| crystal | method | remark | per-path rate constant for interlayer hopping down the step at 25 °C [s⁻¹] | per-path rate constant for interlayer hopping down the step at 100 °C [s⁻¹] | per-path rate constant for interlayer hopping down the step at 250 °C [s⁻¹] | per-path rate constant for interlayer hopping down the step at 400 °C [s⁻¹] |
|---|---|---|---|---|---|---|
| single Ni adatom at an A step (with a square microfacet) of Au(111) | transition-state theory on r²SCAN+rVV10 | this method missed its lab check on barriers | 650000 | 1.5e+07 | 5e+08 | 3.5e+09 |
| single Zr adatom at an A step (with a square microfacet) of Rh(111) | transition-state theory on RPBE with PBEsol's prefactor | the same calculation in r2SCAN+rVV10 missed its lab check on barriers | 0.13 | 58 | 60000 | 2.8e+06 |
| a single Ni adatom at a B step (with a triangular microfacet) of Al(111) | transition-state theory on r²SCAN+rVV10 | this method missed its lab check on barriers; the adatom is metastable, as it's lower once it enters or rearranges the surface | 2500 | 170000 | 2.1e+07 | 3e+08 |
| single Cu adatom at an A step (with a square microfacet) of Ti(0001) | transition-state theory on r²SCAN+rVV10 with PBEsol's prefactor | this method missed its lab check on barriers | 0.50 | 170 | 130000 | 5.2e+06 |
| isolated Ir adatom at the B-type step (triangular microfacet) on Ag(111) | transition-state theory on RPBE with r²SCAN+rVV10's prefactor | the same calculation in r2SCAN+rVV10 missed its lab check on barriers; the adatom is metastable, as it's lower once it enters or rearranges the surface; functionals disagree on its spin | 42 | 5900 | 1.6e+06 | 3.6e+07 |
| single Al adatom at a close-packed step on the Nb(110) surface | transition-state theory on RPBE with PBEsol's prefactor | the same calculation in r2SCAN+rVV10 missed its lab check on barriers; the slab's magnetism may be an artefact | 0.015 | 13 | 27000 | 1.9e+06 |
| isolated Sn adatom at the B-type step (triangular microfacet) on Zn(0001) | transition-state theory on r²SCAN+rVV10 | this method missed its lab check on barriers | 0.30 | 120 | 110000 | 4.7e+06 |
| single Pd adatom at an A step (with a square microfacet) of Re(0001) | transition-state theory on r²SCAN+rVV10 | this method missed its lab check on barriers | 2000 | 130000 | 1.6e+07 | 2.3e+08 |
| isolated Ir adatom at the B-type step (triangular microfacet) on Os(0001) | transition-state theory on RPBE with r²SCAN+rVV10's prefactor | the same calculation in r2SCAN+rVV10 missed its lab check on barriers | 4.2e+07 | 3.4e+08 | 3.6e+09 | 1.3e+10 |
| isolated Cr adatom at the B-type step (triangular microfacet) on Ru(0001) | transition-state theory on r²SCAN+rVV10 with PBEsol's prefactor | this method missed its lab check on barriers; the program warned about an electronic state; functionals disagree on its spin; the slab's magnetism may be an artefact | 3000 | 250000 | 3.8e+07 | 6.2e+08 |
| a single Ni adatom at a close-packed step of W(110) | transition-state theory on r²SCAN+rVV10 | this method missed its lab check on barriers; the slab's magnetism may be an artefact | 0.0034 | 3.0 | 6900 | 500000 |
| single Pt adatom at an A step (with a square microfacet) of Ir(111) | transition-state theory on r²SCAN+rVV10 | this method missed its lab check on barriers | 460000 | 9.5e+06 | 3e+08 | 2e+09 |